Zr3SnSi4S2O14 (Pm)
functional: GGA-PBE
excess enthalpy over a mechanical mixture of Cm Zr2Si2SO7 and Cm Sn2Si2SO7: -12.60 meV/atom